Calculated properties

According to DFT (PBEsol), Hf3TiO8 (Immm) (+0.75% biaxial strain in the (001) plane) (remark: doubtful) has an electron effective mass m* of 1.37 m_e.
At the DFT-LDA level, GaAl5P6 (Cm) (+1% biaxial strain in the (100) plane) shows an electron effective mass m* of 0.34 m_e.
At the DFT (PBE) level, Ca4PSbO (I4mm) (-0.8% biaxial strain in the (001) plane) shows an electron effective mass m* of 0.26 m_e.
According to DFT (r2SCAN), RuO4 (C2/c) (+0.75% biaxial strain in the (100) plane) has an electron effective mass m* of 2.39 m_e.
According to LDA (VWN), anatase HfO2 has an electron effective mass m* of 0.58 m_e.
At the DFT (PBE) level, Ba2CaHf3O9 (Amm2) (+2.4% uniaxial strain along [100], other dimensions held) shows an electron effective mass m* of 0.56 m_e.
According to TPSS, Cd2Sn2GeO8 (C2/m) has an electron effective mass m* of 0.20 m_e.
According to PW91, NaLiGa2Te4 (P-42c) has an electron effective mass m* of 0.35 m_e.
At the PBE+D3(BJ) level, CsLuC2O6 (C2/c) (at 20 GPa) shows an electron effective mass m* of 1.40 m_e.
At the DFT (r2SCAN) level, MoWO6 (Amm2) (+1.6% biaxial strain in the (001) plane, other dimensions held) shows an electron effective mass m* of 0.45 m_e.
According to DFT (PBE), Y2ScInN4 (Cm) (-1.5% uniaxial strain along [100]) has an electron effective mass m* of 0.38 m_e.
At the GFN1-xTB (tight binding) level, h-BN (-3% biaxial strain in the (0001) plane) shows an electron effective mass m* of 0.70 m_e.
According to DFT (PBEsol), BaCuSF (P4/nmm) has an electron effective mass m* of 0.49 m_e.
At the DFT (PBE) level, CdMnTe2 (Cm) shows an electron effective mass m* of 0.15 m_e.
According to DFT (PBE), low quartz (SiO2) (-0.5% biaxial strain in the (0001) plane) has an electron effective mass m* of 0.73 m_e. As measured, SiO2 (amorphous) has an electron mass of 0.5 m_e (film, tunnelling effective mass, thermally grown thin oxide, Fowler-Nordheim tunnelling).
At the r2SCAN+rVV10 level, TiWO5 (I4mm) (remark: doubtful) shows an electron effective mass m* of 0.41 m_e.